Computed values

Task: estimate the r²SCAN+U result for CrLiMnO₄ (P4₁22, tetragonal).
Answer: maximum local moment m_max 2.65 Bohr magnetons, magnetic polarization J 0.00 T and energetic preference for ferromagnetism over the lowest-lying alternative ordering -7 meV per magnetic atom

Q: What does DFT-HSE06 give for ZnAlGe5P3 (Imm2)?
A: The calculated energy band gap is 0.39 eV.